| crystal | case | method | remark | relative enthalpy ΔH vs. the P63mc polymorph (form 1) [meV/atom] |
|---|---|---|---|---|
| 2H-silicon carbide | at 12 GPa, started as wurtzite | PBE | doubtful: it includes the strain energy of another functional's geometry | 3.88 |